DFT results

Crystal & Space group & Theory & Density of states within about 0.4 eV of the Fermi energy [states/eV per atom] & Electron spin polarization in an energy window around EF [%] & Largest local magnetic moment (spin contribution) [μ_B] \\
\hline
Sc₂Ni₁₁AuIn₂ & I4/mmm, no. 139 & PBEsol & 1.020 & -16.94 & 0.187 \\